DFT results

crystal  system  theory  remark  result
α-cristobalite SiO<sub>2</sub>(101) surface with 4.9 single silanol groups per nm²  band of the antisymmetric Zr-Cl stretch of Cl bonded to Zr (one mode per cell) at the reacting site after the step Hf-O-H* + ZrCl4 → Hf-O-ZrCl3* + HCl (earlier: HfCl4 binds at O-H and loses Cl as HCl, then H2O replaces the grafted group's Cl with OH, releasing HCl (three times)), 1.6 nm² cell  r2SCAN+rVV10  such values missed their lab check in r2SCAN+rVV10; the product may have lower forms  harmonic wavenumber 410 cm-1; harmonic wavenumber with D in place of H 417 cm-1
clean Si(001)-(2×1) surface  band of the Si-P stretch of PH2 bonded to Si (mixed with the skeletal bend at Si bonded to C, P and two Si; skeletal bend at CH bonded to three Si; one mode per cell) at the reacting site after the step PH3(g) → PH2* + H* (at the two atoms of one dimer (bare Si and bare C)), 2.4 nm² cell  r2SCAN+rVV10  the product may have lower forms; less sure, as it couples to atoms that were held  harmonic wavenumber 490 cm-1